Calculated properties

Ta2W (001) (space group #139), film 14.6 angstroms in thickness by DFT-r2SCAN => nearest-neighbor distance averaged over all atoms 2.747 Å, z_max − z_min of the slab's atomic positions 12.74 Å, minimum distance between any two atoms 2.695 Å